A Ga atom (bonded to 4 O; 3.96 Å from the defect) at interstitial H (charge -1; as H on metal; nearest metals In at 1.7 Å, Zn at 3.0 Å, Ga at 3.2 Å, Zn at 3.4 Å and Zn at 3.5 Å) in amorphous InGaZnO4 (cooled at 270 K/ps) was studied in r²SCAN (remark: such values missed their lab check; a learned potential made the glass; usually not the lowest form at this charge), where its ⁷¹Ga NMR quadrupolar coupling parameter C_Q equals 13.7 MHz and its asymmetry η_Q of the quadrupole coupling tensor equals 0.54.